Calculated properties

At the r2SCAN level, S_N in Sr4N2HBr (R-3m) (sublattice concentration 1/8) shows a substitutional energy of -1.4 eV.
At the MS-PBEl level, Ti2NbTe6 (C2/m) shows a calculated energy band gap of 0.0 eV.
At the r2SCAN level, Ru2LiNaO6 (C2) shows a ρ of 4.927 g/cc, a ⟨d_NN⟩ of 1.975 angstrom, a lattice parameter a of 5.040 angstrom, a unit cell dimension b of 8.572 angstrom, a lattice parameter c of 5.257 angstrom and a cell angle beta (conventional cell) of 103.2 degrees.
At the LDA level, the Hg3CdSe2Te2(11-20) surface (R3m) (film thickness 4.5 Å) shows a calculated energy band gap of 1.5 eV.
According to r2SCAN, the (101) surface of Rb2TeCl6 (I4/m) (11.8 Å film) has an ionization potential (IP) of 6.3 eV.
At the HSE06 level, a sheet of Hf2ZrSe6 shows a calculated maximum gap around the Fermi energy of 1.374 eV and a calculated HOMO-LUMO gap of 1.374 eV.
At the r2SCAN+SOC level, Ba_La (16-fold site) in Zn2Pd5La2 (P4/mmm) (sublattice concentration 1/8) shows a density of states N(E) averaged over approximately E_F ± 0.4 eV of 0.396 states/eV per atom.
At the LDA level, Ag_Ni in NiTa (P63/mmc) (sublattice concentration 1/18) (remark: doubtful: it includes the strain energy of another functional's geometry) shows a substitutional energy of 1.7 eV.
According to PBEsol, a neutral Ag-on-Au antisite (next to 2 Ag, 7 Au and 2 Ge) in Au6Ag2Ge (Cmmm) (27-atom cell) (remark: doubtful: the cells may differ in a second way, such as a distortion that only some of them made, so their differences needn't come from the stated change) has a density of states N(E) averaged over approximately E_F ± 0.4 eV of 0.318 states/eV per atom.
At the BEEF-vdW level, GaPt3O8 (R-3m) shows a density of states N(E) averaged over approximately E_F ± 0.4 eV of 0.612 states/eV per atom.
According to r2SCAN+rVV10, the AgCoTi4(110) surface (P4/mmm) (film thickness 8.3 Å) has a vacuum work function of 3.9 eV.
According to PBEsol, Nb3Cr (Fm-3m) has a volume of 16 Å³ per atom.
According to HSE06, CsRbK2Cl4 (P2/m) has a calculated maximum gap around the Fermi energy of 6.253 eV and a calculated HOMO-LUMO gap of 6.253 eV.
According to mBJ, CrGaInScO6 (R3) has a calculated energy band gap of 4.1 eV.
According to PET-OMAD-S (machine-learned potential), Sc3PdAl3Si2 (P-62m) has a lowest zone-centre optic mode frequency (negative when imaginary) of 133.0 cm-1.
At the PET-MAD-S 1.6 (machine-learned potential) level, Mg2Pb3S3Se2 (R-3m) shows a volume of 24 Å³ per atom.
According to HSE06, Hg_Zn (site 1 of 4) in Zn4Cd2S3Se3 (Pm) (sublattice concentration 1/8) has a calculated maximum gap around the Fermi energy of 1.950 eV and a calculated HOMO-LUMO gap of 1.950 eV.
According to r2SCAN, Cu2PtFe (I-4m2) has a volume of 13 Å³ per atom.
At the HSE06 level, O_i^{×} in VMnP2O8F2 (P-1) (simulation box of 28 atoms) shows a calculated maximum gap around the Fermi energy of 3.002 eV, a calculated HOMO-LUMO gap of 3.002 eV, a net spin magnetisation per cell of 8 Bohr magnetons and a largest single-site spin moment (m_max) of 3.489 Bohr magnetons.
At the HSE06 level, V_Cd^{×} (site 1 of 3) in SnCd3Pb4Se8 (Pm) (simulation box of 32 atoms) shows a calculated maximum gap around the Fermi energy of 0.559 eV and a calculated HOMO-LUMO gap of 0.559 eV.
According to r2SCANh, MgCs4AsP (R3m) has a calculated energy band gap of 1.2 eV.
At the PBEsol level, NiIr2 (Pnma) shows a density of states N(E) averaged over approximately E_F ± 0.4 eV of 1.338 states/eV per atom.
At the PBEsol level, the (0001) surface of VPt3 (P63/mmc) (4.5 Å film) shows a net magnetization of 0.0 Bohr magnetons per atom.
According to r2SCAN+D3(BJ)-ATM, the tetragonal U3Si(101) surface (film thickness 9.7 Å) has a vacuum work function of 3.5 eV.